First-principles data

isolated slab with 6 metal-atom layers built from bulk P42/nmc Hf0.5Zr0.5O2 in the (110) orientation, indexed on a 3.6 × 3.6 × 5.2 Å cell, Hf and Zr in alternate planes, with 3 H2O taken up on each face per 26 Å² cell / HSE06 on r²SCAN+rVV10 geometries (remark: the same calculation in r2SCAN+rVV10 missed its lab check; the bare film is only metastable) / binding energy per adsorbed H2O relative to the pristine film (negative for favorable binding): -1.198 eV